First-principles data

Cd3Zn5Br16 (C2) / r2SCAN / density: 4.11 g/cm³ / energy above competing phases: 26 meV/atom / cohesive energy: 2.35 eV/atom